Simulation summary

- GaSb3As4 (#160), using the GaAl3As4 cell parameters: DFT (LDA) average nearest-neighbour interatomic distance 2.558 Å, average nearest-neighbor distance at the 4-coordinate Sb site 2.616 Å
- ordered In0.5Al0.5As (#38): DFT (r2SCAN) (remark: doubtful) B0 80 GPa